DFT results

[r2SCAN ΔSCF on r2SCAN+rVV10 geometries] a-Si3N4 with 4.3 NH2/nm² and 4.3 NH/nm², surface N atom (bonded to 2 H and Si, and to Sn of the adsorbate; donating 2 H bonds to N; 0.9 Å below the adsorbate-free surface's top heavy atom) beside intact adsorbed Sn(NMe2)4, coverage = 0.86/nm2 (remark: its lab check passed, but had no case like this; one small patch, and a learned potential made the glass; the surface is metastable, as it has a lower form; partly dissociated, with a bond stretched by over 18%; a bond of the surface opens): BE(N 1s) relative to E_vac of the surface prior to adsorption (single-line experimental calibration) = 402.86 eV, N 1s core-level shift with respect to the substrate line = 1.85 eV, initial-state contribution to the N 1s core-level shift relative to the substrate peak = 1.73 eV, ΔBE_final(N 1s) vs. substrate peak = 0.12 eV
[r2SCAN ΔSCF on r2SCAN+rVV10 geometries] non-crystalline SiO2 carrying 4.1 Si-CH3 terminations per nm² of surface, N atom (in a molecule with no bond to the surface; bonded to 2 C and Sn; one of 4 alike) of intact adsorbed Sn(NMe2)4, coverage = 0.69/nm2 (remark: its lab check passed, but had no case like this; one small patch, and a learned potential made the glass): BE(N 1s) relative to E_vac of the surface prior to adsorption (single-line experimental calibration) = 402.77 eV